DFT results

r2SCAN predicts that Zr5Cd4SnB8 (R3m) (element: Sn) has a mean screening shift of Sn 3d5/2 of 0.09 eV.